DFT results

We ran PBE on monoclinic LiSrInP₂ (lithium strontium indium phosphide) (P2₁/c, no. 14) and found that its formation energy per atom is -0.79 eV per atom.

When tetragonal Mn₁₁Fe₂Al₂Si₃ (manganese iron aluminum silicide) (I4̄m2, no. 119) is calculated with r2SCAN, the formation energy per atom is -0.22 eV per atom.

We ran r2SCAN on LuMg3 (C2/m) (no spin) and found that its formation energy per atom is -0.02 eV per atom.

When monoclinic Tl₂Cd₂Te₃ (thallium cadmium telluride) (C2/m, no. 12) is calculated with r2SCAN, the formation energy per atom is -0.43 eV per atom.

When tetragonal BOBr (P4₁, no. 76) is calculated with r2SCAN, the formation energy per atom is -1.60 eV per atom.

We ran r2SCAN on YScPt2 (Pbcm) and found that its formation energy per atom is -1.31 eV per atom.

When cubic HfIrSn intermetallic (F4̄3m, no. 216) is calculated with r2SCAN, the formation energy per atom is -0.79 eV per atom.

When tetragonal Zn₄TlAs₃ (zinc thallium arsenide) (P4/mmm, no. 123) is calculated with r²SCAN+rVV10, the formation energy per atom is -0.16 eV per atom.

When tetragonal HgBr₄ (mercury bromide) (I4/m, no. 87) is calculated with r²SCAN+D4, the formation energy per atom is -0.07 eV per atom.

When orthorhombic TbInS₃ (terbium indium sulfide) (Cmcm, no. 63) is calculated with r2SCAN, the formation energy per atom is -1.58 eV per atom.

When tetragonal BeP₂N₄ (I4̄2d, no. 122) is calculated with PBE, the formation energy per atom is -0.53 eV per atom.

When monoclinic PbReO₄F (P2₁, no. 4) is calculated with r²SCAN+rVV10, the formation energy per atom is -1.92 eV per atom.